DFT results

- ReMoS2Te2 (Imm2), (110) surface plane, 15.0 Å slab: r²SCAN avg. NN distance r_NN 2.477 Å, film thickness (nucleus to nucleus) 14.48 Å, separation of the closest pair of atoms 2.281 Å
- CdK2Cl4 (C2/m), (100) surface plane, 5.7 Å slab: HSE06 avg. NN distance r_NN 2.765 Å, film thickness (nucleus to nucleus) 3.414 Å, separation of the closest pair of atoms 2.659 Å
- Zn4Pd3Mg2 (C2/m), (010) surface plane, 7.8 Å slab: r²SCAN avg. NN distance r_NN 2.588 Å, film thickness (nucleus to nucleus) 6.239 Å, separation of the closest pair of atoms 2.539 Å
- Al5Cu4Rh, slab model of the (110) surface, thickness ≈ 9 Å, indexed as {310} in the underlying cubic cell, Co substituted for the outermost Cu: PBEsol avg. NN distance r_NN 2.479 Å, distance between the outermost atomic planes 8.253 Å, distance from a substituent to the closest unsubstituted atom of the slab 2.347 Å
- GaIrYLa, slab model of the (010) surface, ~10 Å thick, indexed on the ordered crystal's axes, outermost Ga replaced by Sn: PBEsol avg. NN distance r_NN 2.724 Å, distance between the outermost atomic planes 9.118 Å, distance from a substituent to the closest unsubstituted atom of the slab 2.664 Å
- WB2 (R-3m), (11-20) surface plane, 11.7 Å slab: r²SCAN avg. NN distance r_NN 1.906 Å, film thickness (nucleus to nucleus) 9.992 Å, separation of the closest pair of atoms 1.639 Å
- Ni3CaSr (P3m1), (11-20) surface plane, 8.0 Å slab: r²SCAN avg. NN distance r_NN 2.458 Å, film thickness (nucleus to nucleus) 6.497 Å, separation of the closest pair of atoms 2.297 Å
- AgSr8 (I4/mmm), (001) surface plane, 8.8 Å slab: r²SCAN avg. NN distance r_NN 3.626 Å, film thickness (nucleus to nucleus) 7.345 Å, separation of the closest pair of atoms 3.475 Å
- In2Y3Sr (Pmc2_1), (110) surface plane, 14.0 Å slab: PBEsol avg. NN distance r_NN 3.161 Å, film thickness (nucleus to nucleus) 12.45 Å, separation of the closest pair of atoms 3.029 Å
- AgTi2 (I4/mmm), (101) surface plane, 5.6 Å slab: r²SCAN avg. NN distance r_NN 2.755 Å, film thickness (nucleus to nucleus) 4.297 Å, separation of the closest pair of atoms 2.675 Å
- Zn4HgS3Te2 (Cm), (010) surface plane, 4.1 Å slab: HSE06 avg. NN distance r_NN 2.355 Å, film thickness (nucleus to nucleus) 3.402 Å, separation of the closest pair of atoms 2.261 Å
- NiPtSr2O6 (R-3), (11-20) surface plane, 8.3 Å slab: r²SCAN avg. NN distance r_NN 2.000 Å, film thickness (nucleus to nucleus) 7.913 Å, separation of the closest pair of atoms 1.737 Å
- BiSb3Te6 (Imm2), (010) surface plane, 12.6 Å slab: r²SCAN avg. NN distance r_NN 2.884 Å, film thickness (nucleus to nucleus) 16.66 Å, separation of the closest pair of atoms 2.684 Å
- Zr2Ge (I4/mcm), (101) surface, 6.2 Å film: r²SCAN avg. NN distance r_NN 2.779 Å, film thickness (nucleus to nucleus) 4.660 Å, separation of the closest pair of atoms 2.733 Å
- HfIn2O5, slab model of the (001) surface, ~11 Å thick, indexed on the ordered crystal's axes, outermost In replaced by Ga: PBEsol avg. NN distance r_NN 1.968 Å, distance between the outermost atomic planes 8.337 Å, distance from a substituent to the closest unsubstituted atom of the slab 1.775 Å
- NiSrF4 (Cmc2_1), (010) surface plane, 7.2 Å slab: HSE06 (remark: not the ground state) avg. NN distance r_NN 2.062 Å, film thickness (nucleus to nucleus) 5.784 Å, separation of the closest pair of atoms 1.954 Å
- Ga2TeS (P6_3mc), 2D slab, 1 monolayer: r2SCAN+D3(BJ) avg. NN distance r_NN 2.463 Å, distance between the outermost atomic planes 4.739 Å, cell length a 3.839 Å
- Pd2BaGe (R-3m), (11-20) surface plane, 13.1 Å slab: r²SCAN avg. NN distance r_NN 2.719 Å, film thickness (nucleus to nucleus) 11.52 Å, separation of the closest pair of atoms 2.517 Å
- InCu2Lu2 (P4/mbm), (101) surface plane, 9.8 Å slab: r²SCAN avg. NN distance r_NN 2.648 Å, film thickness (nucleus to nucleus) 8.848 Å, separation of the closest pair of atoms 2.442 Å
- AlWNbTi (P4mm), (110) surface plane, 4.6 Å slab: r²SCAN avg. NN distance r_NN 2.642 Å, film thickness (nucleus to nucleus) 2.693 Å, separation of the closest pair of atoms 2.574 Å
- Co3RhRu2 (P3m1), (11-20) surface plane, 5.2 Å slab: PBEsol avg. NN distance r_NN 2.409 Å, film thickness (nucleus to nucleus) 3.990 Å, separation of the closest pair of atoms 2.317 Å
- delta-AlLiO2, (110) surface plane, 5.5 Å slab: HSE06 avg. NN distance r_NN 1.803 Å, film thickness (nucleus to nucleus) 4.220 Å, separation of the closest pair of atoms 1.742 Å
- Al4RhIr2Ti (R-3m), (11-20) surface plane, 8.5 Å slab: r²SCAN (remark: not the ground state) avg. NN distance r_NN 2.528 Å, film thickness (nucleus to nucleus) 7.333 Å, separation of the closest pair of atoms 2.483 Å
- Al5Co6Ge (Cmmm), (010) surface plane, 12.0 Å slab: PBEsol avg. NN distance r_NN 2.402 Å, film thickness (nucleus to nucleus) 10.49 Å, separation of the closest pair of atoms 2.320 Å